Computed values

## Zr6Hg2O (space group No. 225), (110) slab
DFT-r2SCAN results
surface formation energy: 1.69 J/m²